First-principles data

| formula | space group | case | functional | superconducting temperature by anisotropic Eliashberg theory in r2SCAN [K] | expt. |
|---|---|---|---|---|---|
| elemental lead | Fm-3m | mu star: 0.09 | anisotropic Eliashberg theory in r2SCAN | 8.3 | superconducting temperature 7.196 K (zero magnetic field) |